Simulation summary

crystal  case  method  remark  ¹⁷O quadrupole coupling constant (C_Q) [MHz]
amorphous InGaZnO4  O atom (bonded to 2 In and 2 Ga; 3.66 Å from the defect) at an O vacancy holding one H (charge +1; as H on metal; the missing O was bonded to 3 In and 1 Ga; nearest metals In at 1.9 Å, In at 2.1 Å, Ga at 2.4 Å, In at 2.4 Å and Ga at 3.3 Å)  HSE06 on r2SCAN geometries  such values missed their lab check; a learned potential made the glass; includes a lasting rearrangement of the glass  -1.38